When layered hexagonal (held flat) GaN with B on 8.33% of the cation sites (clamped to the wurtzite phase's (0001) plane at +2% biaxial strain, one quasi-random Ga44B4N48 cell) is calculated with HSE06 on r2SCAN+rVV10 geometries (remark: this method missed its lab check), the theoretical bandgap (counting any defect levels) is 3.3 eV.
When layered hexagonal (held flat) GaN with Sc on 25% of the cation sites (clamped to the wurtzite phase's (0001) plane at -1% biaxial strain, one quasi-random Ga36Sc12N48 cell) is calculated with HSE06 on r2SCAN+rVV10 geometries (remark: this method missed its lab check), the theoretical bandgap (counting any defect levels) is 3.4 eV.
When monoclinic (P21/c) Hf0.5Zr0.5O2 with Er on 12.5% of the cation sites and compensating vacancies on 3.12% of the O sites (stress-free, one quasi-random Hf14Zr14Er4O62 cell) is calculated with HSE06 on r2SCAN+rVV10 geometries (remark: not checked against measurements; 4f levels left out), the theoretical bandgap (counting any defect levels) is 5.2 eV.
When wurtzite-type AlN with lutetium substituted on 8.33% of the cation sites (fully relaxed, single Al44Lu4N48 SQS) is calculated with HSE06 on r2SCAN+rVV10 geometries (remark: this method missed its lab check), the theoretical bandgap (counting any defect levels) is 5.2 eV.
We ran HSE06 on r2SCAN+rVV10 geometries on wurtzite-type Al0.67Sc0.33N with lanthanum substituted on 2.08% of the cation sites (σ = 0, Al31Sc16LaN48 SQS (one configuration), lowest path found for P reversal of 48 f.u., no constraint on the path) and found that its theoretical bandgap (at the transition state) is 4.1 eV.
We ran HSE06 hybrid DFT on wurtzite AlN alloyed with Li and Si at 4.17% and 8.33% of the cation sites, respectively (fully relaxed, single Al42Si4Li2N48 SQS) (remark: this method missed its lab check) and found that its theoretical bandgap (counting any defect levels) is 4.7 eV.
We ran HSE06 on r2SCAN+rVV10 geometries on wurtzite-type GaN with scandium substituted on 16.7% of the cation sites (fully relaxed, single Ga40Sc8N48 SQS) (remark: this method missed its lab check) and found that its theoretical bandgap (counting any defect levels) is 3.6 eV.
When La-doped polar orthorhombic (Pca2_1) HfO2 with La on 6.25% of cation sites, compensating vacancies on 1.56% and uncompensated vacancies on 3.12% of the O sites (fully relaxed, single Hf30La2O61 SQS) is calculated with HSE06 hybrid DFT (remark: not checked against measurements), the theoretical bandgap (counting any defect levels) is 1.3 eV.